First-principles data

Calculations on triclinic IrFe2MnO6 [#2] with r²SCAN+U (remark: the magnetic order is undecided) yield a largest atom-resolved magnetic moment of 4.02 μ_B, a saturation magnetisation μ_0M_s of 0.00 T and an energy by which FM order is favored over the best competing order of -75 meV per magnetic atom.

With DFT-r2SCAN, we obtain for cubic Ir4Sc3PaSb4 [#215] a crystal density of 10.29 g/cm3, a signed distance to the hull of all other phases (positive above) of -2 meV/atom, an E_coh of 5.73 eV per atom and a DOS at E_F of 0.68 per eV per atom.